crystal  symmetry  functional  result  measured
AuRh3Y4  P4/mmm  DFT-r2SCAN  n(Y 4d) per atom summed over filled states 2.0; centre of gravity of the occupied Y 4d states with respect to the Fermi energy -2.51 eV; n(Rh 4d) per atom summed over filled states 8.4; centre of gravity of the occupied Rh 4d states with respect to the Fermi energy -2.50 eV; n(Au 5d) per atom summed over filled states 9.6; centre of gravity of the occupied Au 5d states with respect to the Fermi energy -5.00 eV  -
InZnYTe3  Cmcm  r2SCAN+rVV10 shifted to the HSE06 gap  refractive index for 589 nm light polarised parallel to the a-axis 3.96; refractive index along the b axis at 589 nm 3.78; refractive index along the c axis at 589 nm 3.64  -
ordered Mg0.5Cd0.5Se  P3m1  DFT-HSE06  calculated lowest direct bandgap 2.00 eV; calculated band gap in the presence of spin-orbit coupling 1.86 eV; calculated lowest direct energy gap with spin–orbit effects 1.86 eV  -
Na2CsP  Pmmn  r2SCAN+rVV10  calculated energy gap 0.74 eV  -
Zn2Cu4MnSc  P4/mmm  DFT-r2SCAN  ΔEf -0.15 eV/atom  -
K3P6N11  P4_132  DFT-r2SCAN  n(K 3p) per atom summed over filled states 6.0; K 3p-band center vs. VBM (occupied states) -12.54 eV; n(P 3p) per atom summed over filled states 1.5; P 3p-band center vs. VBM (occupied states) -6.75 eV; n(N 2p) per atom summed over filled states 4.4; N 2p-band center vs. VBM (occupied states) -3.41 eV  -
Na2BaTi2Si4O14  Ima2  DFT-r2SCAN  ΔE_hull 15 meV/atom; cohesive energy 6.18 eV/atom; crystallographic density Dx 3.48 g/cm3  density 3.432 g/cm³ (batisite)
PaCeNa2Te4  P2/m  r2SCAN+rVV10  magnetization M 0.38 μB per atom  -